Computed values

compound & space group & case & functional & remark & result \\
\hline
corundum (Al$_2$O$_3$) & - & Hf at the Al position paired with Ge at the Al position (Hf$_{\mathrm{Al}}$–Ge$_{\mathrm{Al}}$), defect charge of 0 & DFT (r2SCAN) & such values missed their lab check & mean initial-state O 1s binding energy shift of 3 atoms at 1.9 Å from the defect centre, relative to the pristine crystal -0.61 eV; mean initial-state O 1s binding energy shift of 3 atoms at 2.6 Å from the defect centre, relative to the pristine crystal 0.63 eV; mean initial-state O 1s binding energy shift of 3 atoms at 3.0 Å from the defect centre, relative to the pristine crystal -0.11 eV \\
hexagonal GeO$_2$ & - & Y at the Ge position paired with Si at the Ge position (Y$_{\mathrm{Ge}}$–Si$_{\mathrm{Ge}}$), defect charge of -1 & DFT (r2SCAN) & such values missed their lab check & initial-state O 1s core-level binding energy shift relative to the pristine crystal for an atom 3.4 Å from the defect center -2.00 eV; initial-state Ge 2p core-level binding energy shift relative to the pristine crystal for an atom 3.5 Å from the defect center -0.50 eV; mean initial-state O 1s binding energy shift of 2 atoms at 3.5 Å from the defect centre, relative to the pristine crystal -0.35 eV; initial-state Ge 2p core-level binding energy shift relative to the pristine crystal for an atom 3.7 Å from the defect center -0.47 eV; initial-state Ge 2p core-level binding energy shift relative to the pristine crystal for an atom 3.8 Å from the defect center -1.07 eV; initial-state Ge 2p core-level binding energy shift relative to the pristine crystal for an atom 4.0 Å from the defect center -0.49 eV \\
monoclinic ZrO$_2$ & P2$_1$/c, monoclinic & Ge at the Zr position paired with Ge at the Zr position (Ge$_{\mathrm{Zr}}$–Ge$_{\mathrm{Zr}}$), defect charge of 0 & DFT (r2SCAN) & such values missed their lab check & initial-state O 1s core-level binding energy shift relative to the pristine crystal for an atom 1.2 Å from the defect center 0.00 eV; initial-state O 1s core-level binding energy shift relative to the pristine crystal for an atom 2.0 Å from the defect center 0.21 eV; initial-state O 1s core-level binding energy shift relative to the pristine crystal for an atom 2.1 Å from the defect center 0.30 eV; initial-state O 1s core-level binding energy shift relative to the pristine crystal for an atom 2.3 Å from the defect center 0.24 eV; initial-state O 1s core-level binding energy shift relative to the pristine crystal for an atom 2.7 Å from the defect center 0.22 eV; initial-state O 1s core-level binding energy shift relative to the pristine crystal for an atom 2.8 Å from the defect center 0.25 eV \\
monoclinic HfO$_2$ & P2$_1$/c, monoclinic & Cu at an interstitial site paired with Si at the Hf position (Cu$_{\mathrm{i}}$–Si$_{\mathrm{Hf}}$), defect charge of -1 & DFT (r2SCAN) & such values missed their lab check & initial-state chemical shift of the oxygen 1s binding energy, referenced to the perfect lattice, for the atom with the higher value of 2 distinct kinds lying 2.5 Å from the centre of the defect 0.33 eV; initial-state O 1s core-level binding energy shift relative to the pristine crystal for an atom 3.1 Å from the defect center 0.06 eV; initial-state O 1s core-level binding energy shift relative to the pristine crystal for an atom 3.9 Å from the defect center -0.22 eV; initial-state O 1s core-level binding energy shift relative to the pristine crystal for an atom 4.0 Å from the defect center -0.52 eV; initial-state O 1s core-level binding energy shift relative to the pristine crystal for an atom 4.6 Å from the defect center -0.38 eV \\
bixbyite In$_2$O$_3$ & - & Ti at the In position paired with Ga at the In position (Ti$_{\mathrm{In}}$–Ga$_{\mathrm{In}}$), charge state +1, at the In site coordinated by 6 O at 2.13–2.23 Å & DFT (r2SCAN) & such values missed their lab check & initial-state O 1s core-level binding energy shift relative to the pristine crystal for an atom 1.1 Å from the defect center 0.28 eV; initial-state O 1s core-level binding energy shift relative to the pristine crystal for an atom 2.5 Å from the defect center 0.45 eV; initial-state O 1s core-level binding-energy shift relative to the perfect crystal (single atom 2.6 Å from the defect center, lower value of the 2 inequivalent sites at that distance) 0.36 eV; initial-state chemical shift of the oxygen 1s binding energy, referenced to the perfect lattice, for the atom with the higher value of 2 distinct kinds lying 2.6 Å from the centre of the defect 0.49 eV; initial-state O 1s core-level binding-energy shift relative to the perfect crystal (single atom 2.7 Å from the defect center, lower value of the 2 inequivalent sites at that distance) 0.30 eV; initial-state chemical shift of the oxygen 1s binding energy, referenced to the perfect lattice, for the atom with the higher value of 2 distinct kinds lying 2.7 Å from the centre of the defect 0.44 eV \\
MgO & Fm-3m & Ga on Mg's site next to Na on Mg's site, charge 0 & DFT (r2SCAN) & such values missed their lab check & mean initial-state O 1s binding energy shift of 2 atoms at 1.5 Å from the defect centre, relative to the pristine crystal 0.23 eV; mean initial-state O 1s binding energy shift of 2 atoms at 2.5 Å from the defect centre, relative to the pristine crystal 0.62 eV; mean initial-state O 1s binding energy shift of 2 atoms at 2.7 Å from the defect centre, relative to the pristine crystal -0.51 eV; mean initial-state O 1s binding energy shift of 2 atoms at 3.3 Å from the defect centre, relative to the pristine crystal 0.54 eV; mean initial-state O 1s binding energy shift of 2 atoms at 3.4 Å from the defect centre, relative to the pristine crystal -0.52 eV \\
hexagonal La$_2$O$_3$ & - & vanadium at the La position, defect charge of +2 & DFT (r2SCAN) & such values missed their lab check & initial-state O 1s core-level binding energy shift relative to the pristine crystal, averaged over 3 atoms at 1.7 Å from the defect center (lower value of 2 inequivalent site types at that distance) 1.91 eV; initial-state chemical shift of the oxygen 1s binding energy, referenced to the perfect lattice, for the atom with the higher value of 2 distinct kinds lying 1.7 Å from the centre of the defect 2.17 eV; mean initial-state O 1s binding energy shift of 3 atoms at 3.6 Å from the defect centre, relative to the pristine crystal -0.17 eV \\
hafnon (HfSiO$_4$) & - & Ti at the Hf position paired with N at the O position (Ti$_{\mathrm{Hf}}$–N$_{\mathrm{O}}$), defect charge of +1 & DFT (r2SCAN) & such values missed their lab check & initial-state O 1s core-level binding energy shift relative to the pristine crystal for an atom 3.9 Å from the defect center 0.19 eV; initial-state O 1s core-level binding energy shift relative to the pristine crystal for an atom 4.1 Å from the defect center 0.66 eV; initial-state O 1s core-level binding energy shift relative to the pristine crystal for an atom 5.4 Å from the defect center 0.42 eV \\
cubic Sc2O3 & Ia-3 & N on O's site next to Zr on Sc's site, charge -2, on the Sc site with 6 O at 2.08 to 2.16 Å & DFT (r2SCAN) & such values missed their lab check & initial-state O 1s core-level binding energy shift relative to the pristine crystal for an atom 2.2 Å from the defect center -0.42 eV; initial-state O 1s core-level binding energy shift relative to the pristine crystal for an atom 2.3 Å from the defect center -0.35 eV; initial-state O 1s core-level binding energy shift relative to the pristine crystal for an atom 2.4 Å from the defect center -0.54 eV; initial-state O 1s core-level binding energy shift relative to the pristine crystal for an atom 2.8 Å from the defect center -0.28 eV; initial-state O 1s core-level binding energy shift relative to the pristine crystal for an atom 3.2 Å from the defect center -0.34 eV; initial-state O 1s core-level binding energy shift relative to the pristine crystal for an atom 3.3 Å from the defect center -0.42 eV \\
beta-Ga2O3 & C2/m & Mg on Ga's site next to Si on Ga's site, charge 0, on the Ga site with 6 O at 1.94 to 2.07 Å and the Ga site with 4 O at 1.84 to 1.87 Å & DFT (r2SCAN) & such values missed their lab check & initial-state O 1s core-level binding energy shift relative to the pristine crystal for an atom 0.8 Å from the defect center 0.10 eV; initial-state O 1s core-level binding-energy shift relative to the perfect crystal (single atom 2.2 Å from the defect center, lower value of the 2 inequivalent sites at that distance) -0.72 eV; initial-state chemical shift of the oxygen 1s binding energy, referenced to the perfect lattice, for the atom with the higher value of 2 distinct kinds lying 2.2 Å from the centre of the defect 0.50 eV; initial-state O 1s core-level binding energy shift relative to the pristine crystal for an atom 2.3 Å from the defect center -0.42 eV; initial-state O 1s core-level binding energy shift relative to the pristine crystal for an atom 2.8 Å from the defect center 0.43 eV; initial-state O 1s core-level binding energy shift relative to the pristine crystal for an atom 2.9 Å from the defect center 0.14 eV \\
wurtzite BeO & P6$_3$mc, hexagonal & Li at the Be position (Li$_{\mathrm{Be}}$), defect charge of -1 & DFT (r2SCAN) & such values missed their lab check & initial-state O 1s core-level binding energy shift relative to the pristine crystal, averaged over 3 atoms at 1.8 Å from the defect center (lower value of 2 inequivalent site types at that distance) -1.58 eV; initial-state chemical shift of the oxygen 1s binding energy, referenced to the perfect lattice, for the atom with the higher value of 2 distinct kinds lying 1.8 Å from the centre of the defect -1.51 eV; initial-state O 1s core-level binding energy shift relative to the pristine crystal for an atom 2.7 Å from the defect center -0.62 eV \\
ZrSiO$_4$ & I4$_1$/amd, tetragonal & missing O atom paired with La at the Zr position (v$_{\mathrm{O}}$–La$_{\mathrm{Zr}}$), defect charge of -1 & DFT (r2SCAN) & such values missed their lab check & initial-state O 1s core-level binding energy shift relative to the pristine crystal for an atom 2.3 Å from the defect center -0.41 eV; mean initial-state O 1s binding energy shift of 2 atoms at 2.5 Å from the defect centre, relative to the pristine crystal -0.52 eV; mean initial-state O 1s binding energy shift of 2 atoms at 2.6 Å from the defect centre, relative to the pristine crystal -0.67 eV; initial-state O 1s core-level binding energy shift relative to pristine bulk for an atom 3.3 Å from the defect center (3rd highest value among 3 inequivalent site types at that distance) -0.71 eV; initial-state ΔE$_B$(O 1s) w.r.t. perfect crystal (one atom at r = 3.3 Å from defect center, 2nd highest value of 3 site types at this r) -0.58 eV; oxygen 1s initial-state chemical shift in binding energy, referenced to the perfect host and averaged over the 2 atoms in the highest-valued of 3 distinct sets located 3.3 Å from the centre of the defect -0.10 eV \\
rutile TiO2 & P42/mnm & Ga on Ti's site next to a vacancy of O, charge +1 & DFT (r2SCAN) & such values missed their lab check & initial-state O 1s core-level binding energy shift relative to the pristine crystal for an atom 1.9 Å from the defect center 0.10 eV; mean initial-state O 1s binding energy shift of 2 atoms at 2.1 Å from the defect centre, relative to the pristine crystal 0.01 eV; initial-state O 1s core-level binding energy shift relative to the pristine crystal for an atom 2.3 Å from the defect center -0.03 eV; initial-state O 1s core-level binding energy shift relative to the pristine crystal, averaged over 4 atoms at 3.0 Å from the defect center (lower value of 2 inequivalent site types at that distance) -0.01 eV; initial-state chemical shift of the oxygen 1s binding energy, referenced to the perfect lattice, for the atom with the higher value of 2 distinct kinds lying 3.0 Å from the centre of the defect 0.02 eV; mean initial-state O 1s binding energy shift of 2 atoms at 3.7 Å from the defect centre, relative to the pristine crystal 0.02 eV \\
HfZrO4 & Pc & W on Hf's site next to a vacancy of Zr, polar orthorhombic phase, Hf and Zr in alternate (001) planes, charge 0 & DFT (r2SCAN) & such values missed their lab check & initial-state chemical shift of the oxygen 1s binding energy, referenced to the perfect lattice, for the atom with the higher value of 2 distinct kinds lying 2.8 Å from the centre of the defect 2.03 eV; initial-state O 1s core-level binding-energy shift relative to the perfect crystal (single atom 3.1 Å from the defect center, lower value of the 2 inequivalent sites at that distance) -0.53 eV; initial-state chemical shift of the oxygen 1s binding energy, referenced to the perfect lattice, for the atom with the higher value of 2 distinct kinds lying 3.1 Å from the centre of the defect 0.69 eV; initial-state O 1s core-level binding energy shift relative to the pristine crystal for an atom 3.6 Å from the defect center 0.64 eV; initial-state O 1s core-level binding energy shift relative to the pristine crystal for an atom 3.7 Å from the defect center -0.07 eV; initial-state O 1s core-level binding energy shift relative to the pristine crystal for an atom 3.9 Å from the defect center 0.28 eV \\
cubic Y$_2$O$_3$ & Ia-3, cubic & missing Y atom paired with Zr at the Y position (v$_{\mathrm{Y}}$–Zr$_{\mathrm{Y}}$), defect charge -2, sites: Y (6 × O at 2.28 Å) and Y (6 × O at 2.25–2.33 Å) & DFT (r2SCAN) & such values missed their lab check & initial-state chemical shift of the oxygen 1s binding energy, referenced to the perfect lattice, for the atom with the higher value of 2 distinct kinds lying 3.3 Å from the centre of the defect -0.28 eV; initial-state O 1s core-level binding energy shift relative to the pristine crystal for an atom 3.8 Å from the defect center -0.20 eV; initial-state O 1s core-level binding energy shift relative to the pristine crystal for an atom 4.1 Å from the defect center -1.25 eV; initial-state O 1s core-level binding energy shift relative to the pristine crystal for an atom 4.2 Å from the defect center -1.25 eV \\
α-quartz SiO$_2$ & P3$_2$21, trigonal & S at the O position paired with Al at the Si position (S$_{\mathrm{O}}$–Al$_{\mathrm{Si}}$), defect charge of +3 & DFT (r2SCAN) & such values missed their lab check & initial-state O 1s core-level binding energy shift relative to the pristine crystal for an atom 1.3 Å from the defect center 5.16 eV; initial-state O 1s core-level binding energy shift relative to the pristine crystal for an atom 1.7 Å from the defect center 4.43 eV; initial-state O 1s core-level binding energy shift relative to the pristine crystal for an atom 2.1 Å from the defect center 1.86 eV; initial-state Si 2p core-level binding energy shift relative to the pristine crystal for an atom 3.0 Å from the defect center 2.90 eV; initial-state Si 2p core-level binding energy shift relative to the pristine crystal for an atom 3.2 Å from the defect center 2.65 eV; initial-state Si 2p core-level binding energy shift relative to the pristine crystal for an atom 3.3 Å from the defect center 3.47 eV \\